DFT results

Compound, Space group, Theory, Bulk modulus B [GPa]
KBiO3, R-3, PBEsol+D3, 58